formula, space group, functional, average nearest-neighbor distance around In (CN = 15) [Å]
ordered Al0.5In1.5Cu, Fmm2, r²SCAN, 3.158